Calculations on BaSrScTaO6 (F-43m) with GGA-PBE (remark: doubtful: the cell and its end members may not have kept one structure) yield an energy of mixing from Ba2ScTaO6 and Sr2ScTaO6 in the Fm-3m structure of 4.253 meV/atom.